Computed values

A neutral Ag vacancy (10-fold site) in beta-Ag2Te (space group P21/c) (24-atom cell, Te-rich) was studied in SevenNet-0 (machine-learned potential), where its formation energy E_f equals 0.04 eV.
Within PBEsol, titanium orthosilicate (TiSiO₄) (space group #109) is found to have a density of 4.258 g/cc, an average distance from each atom to its closest neighbor of 1.792 Å, a cell length a of 6.179 Å, a c-axis lattice parameter of 5.717 Å, an average bond length from Ti to its 6 closest atoms of 1.940 Å and an average bond length from Si to its 6 closest atoms of 1.812 Å.
a WMoSi₄(100) slab (space group #12) (7.8 Å thin film) was studied in PBEsol, where its electron work function equals 4.49 eV.
Within r²SCAN, a SnGeO₄(001) slab (space group #113) (12.2 Å thin film) is found to have a calculated energy gap of 0.52 eV.
In experiments on HfTiO4 (orthorhombic, Pbcn), the optical gap is 3.42 eV (nanostructure, nanocrystalline sputtered film, allowed indirect transition, optical transmission). Within PBE, the (100) surface plane of hafnium titanate (HfTiO₄) (space group #119) (5.8 Å thin film) is found to have a calculated energy gap of 2.59 eV.
La₄ZrSi₂O₁₂ (space group #148) was studied in r²SCAN, where its ΔHf equals -3.52 eV atom⁻¹.
As(Bi)× (site 2 of 7) in Bi₇AsSe₄ (space group #156) (36-site supercell) was studied in PBE, where its mean outward displacement of first-shell atoms from the defect site equals -0.057 Å and its largest host-atom relaxation distance equals 0.101 Å.
Within r²SCAN, Mn(Mo) in W₂MoSi₆ (space group #21) (substituted fraction x = 1/4) (remark: doubtful: the moment doesn't fit the electron count, so bands are partly filled on this k-mesh) is found to have a net μ_spin per cell of 1.15 μB and a largest local magnetic moment (spin contribution) of 1.846 μB.
Nb₄N₃ (space group #69) was studied in PET-OMAD-S (machine-learned potential), where its V/N equals 11.7 Å^3/atom.
Within LDA, a W₃GeSi₅(001) slab (space group #5) (6.6 Å thin film) (remark: doubtful: it includes the strain energy of another functional's geometry) is found to have a specific surface energy of 2.36 J/m².
In the lab, Au (Fm-3m) shows a vacancy formation energy of 0.95 eV (best value from quenching and positron annihilation). Within PBE, a neutral Au vacancy in Au (space group Fm-3m) (27-atom cell, from the pure elements) (remark: doubtful: it includes the strain energy of another functional's geometry) is found to have a formation energy E_f of 0.35 eV.
GeSi2O6 (space group C2/c) was studied in PBE, where its density equals 3.678 g/cc, its average distance from each atom to its closest neighbor equals 1.656 Å, its cell length a equals 9.497 Å, its unit cell dimension b equals 8.562 Å, its c-axis lattice parameter equals 5.316 Å and its conventional unit cell angle β equals 110.1 degrees.
V(Pt)× in SnPtS₂Te₂ (space group #8) (24-atom host supercell, chemical potentials taken from the elemental phases) was studied in revTPSS (remark: doubtful: it includes the strain energy of another functional's geometry), where its formation energy E_f equals 1.63 eV.
Within MACE-MPA-0 (machine-learned potential), Ni(Pt)× in PtNiSi₂ (space group #99) (32-atom host supercell, chemical potentials taken from the elemental phases) is found to have a formation energy E_f of 0.34 eV.
Within r²SCAN, the (010) surface of Ga2Al3 (space group C2/m) (7.4 Å film) is found to have an electron work function of 4.06 eV.
When SiO2 (amorphous) is measured, the electron affinity is 0.9 eV (300 K, approximate). The (001) surface plane of low cristobalite (silica) (7.1 Å thin film) was studied in PBE, where its conduction band minimum below the vacuum level equals 4.55 eV.